First-principles data

formula & space group & system & functional & remark & result & expt. \\
\hline
SnSi₅Ge₆ & Pm, #6 & - & LDA & doubtful: it includes the strain energy of another functional's geometry & formation energy per atom 0.04 eV atom⁻¹ & - \\
TiPdSi₂(010) surface & P2₁/m, #11 & 7.1 Å thick layer & GGA-PBE & - & electronic density of states near the Fermi level (within about 0.2 eV) 0.627 states/eV per atom & - \\
YGaO₃ & C2/m, #12 & - & HSE06@PBE & - & computed direct gap E_g,dir 4.725 eV & - \\
Cu₂O(111) surface & Pn3̄m, #224 & 10.0 Å thick layer & vdW-DF-C09 & - & E_vac − E_CBM 4.42 eV & Cu2O (Pn-3m): electron affinity = 3.1 eV (approximate value) \\
ZrSnS₂Se₂ & Pm, #6 & free-standing 2D crystal, 1L & PBE+D3(BJ) & - & mean nearest-neighbour distance 2.593 Å; thickness between the outermost atoms 3.232 Å; a 3.690 Å; unit-cell parameter b 6.531 Å & - \\
Au₂BrI & Amm2, #38 & Se_Br, site fraction 1/8 & vdW-DF-C09 & - & electronic density of states near the Fermi level (within about 0.4 eV) 0.258 states/eV per atom & - \\
Al₁₀As₂Sb₅P₃ & Pm, #6 & - & GGA-PBE & doubtful: it includes the strain energy of another functional's geometry & formation energy referenced to the R3m phases of Al₅AsSb₄ and Al₅AsP₄ 34.45 meV/atom & - \\
CsGaS₂-mC16(100) surface & - & 10.7 Å thick layer & HSE06 & - & computed VBM–CBM gap 3.50 eV & - \\
Ac₂O₂BrCl & P4mm, #99 & I_Cl, site fraction 1/4 & r2SCAN+D3(BJ)-ATM & doubtful: it includes the strain energy of another functional's geometry & substitution energy E_sub 1.41 eV & - \\
AlBNAs(010) surface & Cm, #8 & 3.9 Å thick layer & LDA & - & computed VBM–CBM gap 0.00 eV & - \\
alpha-SnO & P4/nmm, #129 & In_Sn, In doping level: 25% & LAK & - & electronic density of states near the Fermi level (within about 0.4 eV) 0.149 states/eV per atom & - \\
MoAlB MAB phase & - & - & GGA-PBE & - & electronic density of states near the Fermi level (within about 0.4 eV) 0.224 states/eV per atom & - \\